First-principles data

Cu<sub>6</sub>Ni, slab cut parallel to the (001) plane, thickness ≈ 8 Å, indexed as {311} in the underlying cubic cell | DFT (r2SCAN) | WF: 4.5 eV
HfVGe, (001) film, about 7 Å thick (on the ordered crystal's own axes), with As for the outermost Ge | MS2 | WF: 2.9 eV
OsO<sub>2</sub> (001) surface (space group No. 136), 6.4 Å slab | DFT (LDA) | WF: 4.5 eV
B2 AuMg (space group Pm-3m), (110) surface, 4.6 Å film | optB86b-vdW | WF: 4.0 eV
SnTaSe<sub>4</sub> (space group No. 10), 2D sheet, layer count 2 | vdW-DF-C09 | WF: 5.5 eV
1H-AlCaSi (11-20) surface, 16.8 Å slab | DFT (PBEsol) | WF: 4.2 eV
CoNiSi4 (space group R-3m), (11-20) surface, 3.8 Å film | DFT (PBEsol) | WF: 4.7 eV
ordered NiGe<sub>0.5</sub>Si<sub>0.5</sub> (010) surface (space group No. 11), 6.8 Å slab | DFT (LDA) | WF: 4.9 eV
IrTiO<sub>4</sub> (010) surface (space group No. 65), 9.7 Å slab | DFT (PBEsol) | WF: 5.7 eV
FeSi-type RuSi (001) surface, 4.7 Å slab | DFT (PBEsol) | WF: 4.7 eV
GeSb<sub>2</sub>Se<sub>2</sub>Te<sub>2</sub> (space group No. 160), 2D sheet, layer count 2 | PBE+rVV10L (remark: doubtful) | WF: 5.8 eV
FeLiAs (100) surface (space group No. 129), 3.8 Å slab | revPBE | WF: 3.9 eV
GaSb (100) surface (space group No. 119), 13.9 Å slab | DFT (PBEsol) | WF: 4.1 eV [experiment: GaSb (F-43m): work function = 4 eV (single crystal, (100) face, p-type)]
CuAg (110) surface (space group No. 129), 7.9 Å slab | DFT (r2SCAN) (remark: doubtful: the k-mesh, or the interpolation on it, may be too coarse) | WF: 4.4 eV
3R-NbS<sub>2</sub>, 2D sheet, layer count 3 | rev-vdW-DF2 | WF: 6.3 eV
TaVC<sub>2</sub> (110) surface (space group No. 123), 4.3 Å slab | DFT (PBE) | WF: 3.6 eV
WC-type TaN (11-20) surface, 8.8 Å slab | DFT (PBEsol) | WF: 4.5 eV [experiment: TaN (phase not stated): work function = 4.3 eV (film, approximate, gate metal)]
VSe<sub>2</sub>, aluminum at the vanadium position in a sheet, biaxially strained in plane by +1.6%, doped at 1 in 12 | DFT (PBEsol) (remark: not the ground state) | WF: 5.2 eV
L11 NiCu (space group R-3m), (11-20) surface, 4.9 Å film | RPBE | WF: 3.9 eV
TaGeSi (010) surface (space group No. 43), 8.7 Å slab | DFT (LDA) | WF: 4.6 eV
LaRhGe3 (space group I4mm), (100) surface, 6.6 Å film | vdW-DF-C09 | WF: 3.9 eV
orthorhombic PtSi (100) surface, 5.7 Å slab | DFT (PBE) | WF: 5.1 eV [experiment: PtSi (Pnma): work function = 4.97 eV]
anti-CdI2-type Ti<sub>2</sub>O (10-10) surface (space group No. 164), 12.9 Å slab | PBEsol+U | WF: 3.8 eV
Al<sub>3</sub>CoTaTi (010) surface (space group No. 38), 7.3 Å slab | DFT (r2SCAN) | WF: 4.2 eV